SrRu₂Si₂ (strontium ruthenium silicide) (space group I4/mmm) by HSE06 hybrid DFT => density of states within about 0.4 eV of the Fermi level 0.211 states/eV per atom, highest zone-centre vibration of the computed cell 444.7 cm⁻¹
ZrMn₂O₆ (zirconium manganese oxide) (space group P3̄1m) by PBEsol+U (remark: not the ground state) => magnetic moment 0.67 μB/atom
CaCdO2 (space group R-3m) by DFT (PBEsol) => volume 13.2 Å³/atom
Cs₂TeBr₃Cl₃ (space group Cm) by DFT (PBEsol) (remark: doubtful: it relaxed to a cell whose proportions differ from the given one's by over 8%) => electron effective mass 0.49 m_e